First-principles data

Within DFT-r2SCAN, a freestanding 0.77-nm-diameter nanowire oriented along the [001] direction of diplatinum silicide (space group I4/mmm, tetragonal) (18 atoms per repeat, as Pt12Si6, 300 K, current along the wire, by projection on atomic spheres) (remark: magnetic here, unlike the bulk, perhaps spuriously; another spin state competes; very sensitive to the Fermi level) is found to have a ballistic conductance projected onto the under-coordinated atoms, normalised to the total of 86.0 %.
Within DFT-r2SCAN, a free-standing 0.65 nm thick (0001) film of Os (space group P63/mmc) (3 atomic layers, with 7.7 O atoms/nm² adsorbed in an ordered layer on the top face, 300 K, current along [11-20], by projection on atomic spheres) is found to have a fraction of the ballistic conductance carried by the adsorbed O atoms of 2.5 %, a G_layer/G_total (ballistic, layer 1 from the top) of 30.0 %, a G_layer/G_total (ballistic, layer 2 from the top) of 27.6 % and a G_layer/G_total (ballistic, layer 3 from the top) of 40.0 %.